Computed values

Cs2CdI2Cl2 in I4/mmm, gap: HSE06, wavelength: 589, thickness: 500
functional: r²SCAN+rVV10 with independent particles and HSE06's gap, at 589 nm
refractive index at 589 nm, if that lies below the direct gap: 1.90
birefringence at 589 nm, if that lies below the direct gap: 0.102

HgHfF6 in I4/m, gap: own, wavelength: 589, thickness: 500
functional: r²SCAN with independent particles and r²SCAN's gap, at 589 nm
refractive index at 589 nm, if that lies below the direct gap: 1.53
birefringence at 589 nm, if that lies below the direct gap: 0.000

S3O8 in P1, gap: HSE06, wavelength: 589, thickness: 500
functional: r²SCAN+rVV10 with independent particles and HSE06's gap, at 589 nm
refractive index at 589 nm, if that lies below the direct gap: 1.66
birefringence at 589 nm, if that lies below the direct gap: 0.138

KVMoO6 in Cc, gap: HSE06, wavelength: 589, thickness: 500
functional: r²SCAN with independent particles and HSE06's gap, at 589 nm
refractive index at 589 nm, if that lies below the direct gap: 2.26
birefringence at 589 nm, if that lies below the direct gap: 0.228